Calculated properties

| Compound | System | Functional | Remark | Energy of the molecule beside the bond before it reacts (relative to the free gas and the empty glass) [eV] |
|---|---|---|---|---|
| borophosphosilicate glass (BPSG) with 3 B and 2 P atoms per 14 Si atoms (Si₂₈B₆P₄O₇₅ cell) | reaction P-O + HCl → P-Cl + H-O of one molecule with one P-O bond, one scissile bond (1.56 Å, chosen for a low TS), attacked P center bound to 4 O, leaving-group O to 1 P and 1 Si at 134° to the scissile bond | r2SCAN+rVV10 | not checked against measurements; the glass is a bond-switching model | 0.08 |
| a-GeSe₂ | reaction Se-Se + H2S → Se-SH + H-Se of one molecule with one Se-Se bond, at one 2.36 Å bond picked as typical, with the attacked Se bonded to 1 Se and 1 Ge, and the leaving Se to 1 Ge and 1 Se at an angle of 98° to the bond | rev-vdW-DF2 on r2SCAN+rVV10 geometries | not checked against measurements; a learned potential made the glass | -0.27 |
| silicon (amorphous, hydrogenated, 10 at.% H, cell formula H₁₂Si₁₀₈) | reaction Si-Si + H2S → Si-SH + H-Si of one molecule with one Si-Si bond, d(Si–Si) = 2.29 Å for a single typical bond, attacked Si: 1 H, 3 Si, leaving Si: 4 Si at 103/113/123° to the bond | r2SCAN on r2SCAN+rVV10 geometries | not checked against measurements; a learned potential made the glass; some cells of the glass have a lower form | 0.62 |
| amorphous Hf2Si2O5N2 | reaction Hf-O + H2 → Hf-H + H-O of one molecule with one Hf-O bond, at one 2.11 Å bond picked as typical, with the attacked Hf bonded to 4 O and 2 N, and the leaving O to 1 Si and 2 Hf at angles of 97° and 100° to the bond | r2SCAN on r2SCAN+rVV10 geometries | not checked against measurements; a learned potential made the glass; other bonds change too; the search is unsure in glasses with a metal | 0.44 |
| amorphous GeSe | reaction Ge-Ge + H2 → Ge-H + H-Ge of one molecule with one Ge-Ge bond, at one 2.65 Å bond picked for a low transition state, with the attacked Ge bonded to 2 Se and 2 Ge, and the leaving Ge to 2 Se and 2 Ge at angles of 92°, 114° and 116° to the bond | rev-vdW-DF2 on r2SCAN+rVV10 geometries | not checked against measurements; a learned potential made the glass | 0.24 |